NaBaRhH6 (space group F-43m) by DFT (r2SCAN) → G 16 GPa, Young's modulus 41 GPa
chalcopyrite BeSnP₂, (110)-oriented surface by the study of adsorption in HSE06+D4 (starting from r²SCAN's structures) → energy of adsorption of CO from the D4-corrected HSE06 hybrid functional -0.78 eV
CuSc₅Se₄ (space group I4/m) by r²SCAN+rVV10 → crystal density 5.04 g/cm^3, energy above the lowest-energy combination of other phases 30 meV per atom, cohesive energy of the solid 5.12 eV per atom, electronic density of states at the Fermi level N(EF) 0.30 per eV per atom
Mg₁₅CdTe₈S₈ (space group C2), (101̄)-oriented surface by DFT (r2SCAN) → surface energy γ 0.66 J m⁻²
CaSb₄Te₇ (space group P3̄m1) by HSE06+D3 → formation enthalpy -0.40 eV per atom
trigonal GST225 by HSE06+D3 → formation enthalpy -0.09 eV per atom; vs experiment: formation enthalpy -96.16 kJ/mol (layered tetradymite-like, 298 K, silver-saturated, extrapolated from 455-505 K, EMF of galvanic cells)
Fe₆Ga₂B (space group P6̄2m) by DFT (r2SCAN) → bulk elastic modulus 161 GPa
Hg₃ZnS₄ (space group P4̄3m), Ni at an interstitial site by the study of a defect (r²SCAN+rVV10, against HSE06's band edges) → mid-gap defect formation energy in the most favourable chemical-potential limit 1.09 eV, energy to form the interstitial from its elemental reservoir at a mid-gap Fermi level 0.55 eV
LuRh₂Tl (space group Fm3̄m), (110)-oriented surface by DFT (r2SCAN) → Ead of C using r²SCAN 1.626 eV, adsorption energy of CH₃ calculated with the r²SCAN functional 0.47 eV, r2SCAN adsorption energy of C relative to that of CH₃ 1.16 eV
NaInSb (space group P3̄m1) by DFT (r2SCAN) → formation enthalpy -0.38 eV per atom
FeIrO₄ (space group Cmmm) by DFT (r2SCAN) → bulk elastic modulus 216 GPa
Cs₂CaH₄ (space group I4/mmm) by hybrid DFT (HSE06) → calculated lowest direct bandgap 4.09 eV, calculated fundamental gap including spin–orbit effects 4.07 eV